Calculated properties

compound  case  theory  remark  migration energy E$_m$ at ΔV/V$_0$ = -1.5% (hydrostatic) [eV]  migration energy E$_m$ at ΔV/V$_0$ = +1.5% (hydrostatic) [eV]  activation energy for migration in the most favorable orientation, (001) biaxial strain of -2% [eV]  activation energy for migration in the most favorable orientation, (001) biaxial strain of +2% [eV]  minimum hopping barrier among orientations at ε = -1% under uniaxial stress σ ∥ [110] [eV]  minimum hopping barrier among orientations at ε = +1% under uniaxial stress σ ∥ [110] [eV]
C-type Y$_2$O$_3$  interstitial La diffusion, path: the lowest for long-range travel, charge +3  DFT (r2SCAN)  not checked against measurements  2.067  1.870  1.977  1.632  1.938  1.875